At the PBEsol level, Nb substituting for Si (site 1 of 2) in 4H-SiC in P63mc (1 in 16) shows a substitution energy of 3.4 eV.
According to PET-OMat-S (machine-learned potential), an In substitutional on Ge in Na₂Ga₂GeSe₆ in #43 (1 in 4) has a substitution energy of 0.0 eV.
According to vdW-DF-cx, an Y substitutional on Ba in Ba₂ZnAl₇ in #115 (1 in 8) (remark: doubtful: it includes the strain energy of another functional's geometry) has a substitution energy of 0.3 eV.
According to PET-OMAD-S (machine-learned potential), a Sn substitutional on Sc (15-fold site) in Sc₅Si₃ in #193 (1 in 20) has a substitution energy of 1.1 eV.
According to PBEsol, a Cu substitutional on Mg (4-fold site) in Mg₂Ge₃O₈ in #186 (1 in 4) has a substitution energy of 5.1 eV.
At the PET-OMat-S (machine-learned potential) level, Sc substituting for Zr (site 3 of 3) in HfZr5In6 in Immm (1 in 15) shows a substitution energy of -0.1 eV.
According to r2SCAN+D3(BJ), a Sc substitutional on Sn (site 2 of 2) in SnS₂ in #166 (1 in 12) has a substitution energy of -2.5 eV.
According to HSE06, a Hg substitutional on Cu (site 1 of 2) in ordered CuIn₀.₅Al₀.₅S₁.₅Se₀.₅ in #1 (1 in 8) (remark: doubtful: it includes the strain energy of another functional's geometry) has a substitution energy of 2.1 eV.
At the r2SCAN+SOC level, a Br substitutional on Se in Ti₃NSe in #63 (1 in 6) (remark: doubtful: it includes the strain energy of another functional's geometry) shows a substitution energy of 2.1 eV.
According to N12, a Cl substitutional on S in Ag₂HgGeSTe₃ in #8 (1 in 4) (remark: doubtful: it includes the strain energy of another functional's geometry) has a substitution energy of -0.2 eV.
According to r2SCAN+D3(BJ), a Ga substitutional on Zn (site 3 of 3) in CaZn₁₁ in #141 (1 in 22) (remark: doubtful: it includes the strain energy of another functional's geometry) has a substitution energy of 0.2 eV.
At the PET-OMat-S (machine-learned potential) level, a Bi substitutional on Sb (site 1 of 2) in ordered ZnSnAs₀.₅Sb₁.₅ in #5 (1 in 12) shows a substitution energy of 0.3 eV.
According to rev-vdW-DF2, a Zn substitutional on Al in ordered In₀.₃₇₅Ga₀.₃₇₅Al₀.₂₅P in #16 (1 in 4) (remark: doubtful: it includes the strain energy of another functional's geometry) has a substitution energy of 1.4 eV.
According to r2SCAN, Ge substituting for Al (site 5 of 6) in Al3N2P in Cm (1 in 36) (remark: doubtful) has a substitution energy of 3.1 eV.
At the PET-MAD-S 1.6 (machine-learned potential) level, a Sb substitutional on Ti in Hf₂TiO₆ in #136 (1 in 4) shows a substitution energy of 5.9 eV.
At the HSE06 level, an Al substitutional on Ge (9-fold site) in Sc₃Pd₂Ge₄ in #12 (1 in 12) shows a substitution energy of 0.3 eV.
According to r2SCAN, a Cd substitutional on Sc in Li₂ScMnS₄ in #10 (1 in 4) has a substitution energy of 4.8 eV.
According to HSE06, a Fe substitutional on vanadium in tetragonal LaVO₄ in #141 (1 in 6) (remark: doubtful: two programs disagree under PBEsol) has a substitution energy of 6.7 eV.
At the rev-vdW-DF2 level, a Hf substitutional on Zr (site 1 of 3) in Zr₅P₂Se₄ in #12 (1 in 15) (remark: doubtful: it includes the strain energy of another functional's geometry) shows a substitution energy of 0.5 eV.
At the PBEsol level, an Au substitutional on In in CuAu-ordered CuInS₂ in #115 (1 in 8) (remark: doubtful) shows a substitution energy of 1.9 eV.
At the PET-MAD-S 1.6 (machine-learned potential) level, a Nb substitutional on Ta in MgTaNi₂ in #123 (1 in 8) shows a substitution energy of 0.2 eV.
According to SOGGA, a Pb substitutional on In in WIr₂In in #123 (1 in 8) has a substitution energy of 1.6 eV.
At the PBEsol level, a Hg substitutional on In (site 1 of 7) in Ti₅In₁₁ in #99 (1 in 22) shows a substitution energy of 0.1 eV.
According to HSE06, a Pb substitutional on Sn in Sc₄Ru₂GaSn in #166 (1 in 4) has a substitution energy of 0.8 eV.